At the B2GP-PLYP-D3(BJ)//ωB97X-D3(BJ) level, the gas-phase dissociative ionization e⁻ + SnH(NMe2) → SnH + NMe2⁺ (rearranged) + 2 e⁻ (remark: not checked against measurements) shows a thermochemical threshold energy at 0 K of 8.52 eV.